Computed values

Compound  Space group  Case  Theory  Remark  Surface energy [J m-2]
monoclinic ordered GaAs0.5Sb0.5  No. 4  (100) surface plane, slab thickness = 3.8 Å  r2SCAN  -  0.29
orthorhombic FeGe4NiY2  No. 38  (010) surface plane, slab thickness = 8.2 Å  r2SCAN  doubtful: the cells may differ in a second way, such as a distortion that only some of them made, so their differences needn't come from the stated change  1.33
Ti2Ta4Nb  P-1  (010) surface, 18.3 Å film  HSE12s  doubtful: it includes the strain energy of another functional's geometry  2.65
rhombohedral ordered InP0.6As0.4  No. 166  (11-20) surface plane, slab thickness = 7.8 Å  r2SCAN+D4  doubtful: it includes the strain energy of another functional's geometry  0.74
monoclinic AlNbO4  No. 13  (001) surface plane, slab thickness = 4.9 Å  MACE-MPA-0+D3(BJ) (machine-learned potential)  -  1.30
tetragonal AsSU  No. 129  (001) surface plane, slab thickness = 7.9 Å  PBEsol  -  0.78
tetragonal Ag3Al3Cu  No. 107  (110) surface plane, slab thickness = 4.2 Å  r2SCAN  -  0.99
tetragonal Fe4ScSi2  No. 136  (001) surface plane, slab thickness = 3.7 Å  PET-OMat-S (machine-learned potential)  -  2.23
orthorhombic CuGaSrZn2  No. 44  (100) surface plane, slab thickness = 8.5 Å  vdW-DF3-opt1  doubtful: it includes the strain energy of another functional's geometry  1.01
Fe3Sn  Pm-3m  (111) surface, 4.3 Å film  PET-OMat-S (machine-learned potential)  -  1.20
monoclinic Mo4V  No. 12  (010) surface plane, slab thickness = 6.6 Å  HSE06  doubtful: it includes the strain energy of another functional's geometry  3.41
beta-LiSn  I41/amd  (001) surface, 10.7 Å film  PET-MAD-S 1.6 (machine-learned potential)  -  0.68
Sr2Au  Pnnm  (001) surface, 4.5 Å film  SevenNet-l3i5 (machine-learned potential)  -  0.27
hexagonal InNbS2  No. 187  (11-20) surface plane, slab thickness = 4.9 Å  HSE06  doubtful: it includes the strain energy of another functional's geometry  1.11
W2CoPt  I4/mmm  (100) surface, 9.4 Å film  MACE-MPA-0 (machine-learned potential)  -  2.88
monoclinic Au2In7Sr3  No. 12  (100) surface plane, slab thickness = 15.0 Å  PBEsol  -  0.65
rhombohedral Hf2NZn  No. 166  (11-20) surface plane, slab thickness = 6.4 Å  r2SCAN+SOC  doubtful: it includes the strain energy of another functional's geometry  2.14
tetragonal AgPt5  No. 123  (110) surface plane, slab thickness = 3.9 Å  MS-PBEl  doubtful: it includes the strain energy of another functional's geometry  1.96
IrSn2  Fm-3m  (311) surface, 5.7 Å film  r2SCAN  -  1.19
rhombohedral Br3CsSr  No. 161  (11-20) surface plane, slab thickness = 16.7 Å  PBEsol+D3(BJ)  doubtful: it includes the strain energy of another functional's geometry  0.34
tetragonal AgTiZr  No. 129  (100) surface plane, slab thickness = 10.4 Å  r2SCAN  -  1.84
monoclinic Ba3F3N  No. 11  (010) surface plane, slab thickness = 6.0 Å  LDA  doubtful: it includes the strain energy of another functional's geometry  0.80
orthorhombic AsLiSr  No. 62  (010) surface plane, slab thickness = 4.5 Å  HSE06  -  0.75
trigonal Cr2Mn3V4  No. 164  (0001) surface plane, slab thickness = 14.9 Å  WC  doubtful: it includes the strain energy of another functional's geometry  4.02